First-principles data

[HSE12] ordered Sn0.25Si0.25Ge0.5 (Imm2, No. 44), (1 1 0) facet, 11.8 Å film, hydrogen-capped: IP = 4.92 eV
[r²SCAN] ordered Mg0.625Zn0.375 (P63/mcm, No. 193), neutral H_i, 32-atom cell, from the pure elements: formation energy = 0.25 eV
[HSE] ordered Sn0.125Ge0.625Si0.25 (Pmm2, No. 25), neutral V_Sn, 32-atom cell, from the pure elements (remark: doubtful: it includes the strain energy of another functional's geometry): formation energy = 3.26 eV
[r²SCAN] AgCu2SbSe4 (I-42m, No. 121), neutral Ag_Se, 32-atom cell: average outward movement of the atoms coordinating the defect site = 0.285 Å, largest host-atom relaxation distance = 0.576 Å
[PET-OMat-S (machine-learned potential)] RuWNiCuAl4 (Fmm2, No. 42): arithmetic mean of the Voigt and Reuss shear moduli = 72.15 GPa, VRH Young's modulus = 187.3 GPa, highest Gamma-point phonon wavenumber of the calculated cell = 374.9 cm^-1, Voigt-Reuss-Hill Poisson ratio ν_VRH = 0.298, polycrystalline longitudinal sound velocity = 5.673 km s⁻¹, isotropic aggregate V_S = 3.042 km s⁻¹
[GGA-PBEsol] CuTaVO6 (P1, No. 1) (remark: not the ground state): avg. NN distance r_NN = 1.809 Å, length of lattice vector a = 3.763 Å, cell length b = 4.987 Å, c lattice constant = 6.342 Å, mean nearest-neighbour (NN) distance of vanadium for a coordination number of 5 = 1.862 Å, mean nearest-neighbour (NN) distance of tantalum for a coordination number of 5 = 1.950 Å
[optB86b-vdW] AgBGeO4 (I-4, No. 82) (remark: doubtful): harmonic average of the effective mass of holes over crystal directions = 3.204 m_0
[GGA-PBEsol] Ni12AlSi3 (P4/mmm, No. 123): E_f = -0.51 eV per atom
[r²SCAN] InAl3P3As (Cm, No. 8), (0 1 0) facet, 7.9 Å film: conduction band minimum below the vacuum level = 4.08 eV
[LDA] CaZn2AlSn (F222): volume = 19.7 Å³/atom
[r²SCAN] TaRuFeAl (F-43m, No. 216), Co_Fe, 1 in 8: net spin magnetization integrated over the cell = 1 μB, max. atomic spin moment m_s = 1.102 μB
[HSE] Ba4ScBi3O12 (Im-3m), neutral Ba vacancy, 40-atom cell (remark: doubtful: the cell's symmetry or starting geometry may have kept it from a lower structure): electronic DOS in a window of about ±0.4 eV centered on the Fermi energy = 0.103 states/eV per atom
[GGA-PBEsol] InGa3B2As6 (Pm, No. 6): electronic DOS in a window of about ±0.4 eV centered on the Fermi energy = 0.050 states/eV per atom
[GGA-PBEsol] CaScB4 (P6/mmm, No. 191), (11-20) facet, 4.8 Å film: work function Φ = 3.34 eV
[GGA-PBEsol] Gd3InO6 (Cmc21, No. 36), neutral Gd_i, 40-atom cell: net spin magnetization integrated over the cell = 90 μB, max. atomic spin moment m_s = 6.844 μB
[optB88-vdW] Rh3Bi2S2 (I213, No. 199), Br_S, 1 in 8 (remark: doubtful: it includes the strain energy of another functional's geometry): ΔE_sub = 0.73 eV
[HSE] Zr3PdNi3As4 (Pm, No. 6), neutral V_As (next to 2 Ni, 2 Pd and 3 Zr), 33-atom cell: electronic DOS in a window of about ±0.4 eV centered on the Fermi energy = 0.294 states/eV per atom
[LDA] MgAu6Ge (P4/mmm), Sn substituting for Ge, 1 in 4 (remark: doubtful: it includes the strain energy of another functional's geometry): ΔE_sub = -0.40 eV
[LAK] Cu3ScIn2O6 (C2/m, No. 12): electron band mass = 0.62 m_0
[GGA-PBEsol] MgY2Ag, (110)-oriented slab, about 10 Å thick, with Cu for the outermost Ag: work function Φ = 3.57 eV
[AM05] Ti6ZnBi (Pm-3, No. 200), In_Bi, 1 in 4: electronic DOS in a window of about ±0.4 eV centered on the Fermi energy = 1.404 states/eV per atom
[rMS-RPBEl] RhSb3Se4S4 (C2/m) (remark: doubtful: it includes the strain energy of another functional's geometry): enthalpy of mixing ΔH_mix from the R-3m end members RhSb3S8 and RhSb3Se8 = 2.668 meV atom⁻¹
[HSE] BiNbO4 (C2/c, No. 15), (0 1 0) facet, 16.8 Å film: E_surf = 0.76 J/m2
[EAM (force field)] Zr2Pd3NiAl2 (P3m1, No. 156): volume = 17.8 Å³/atom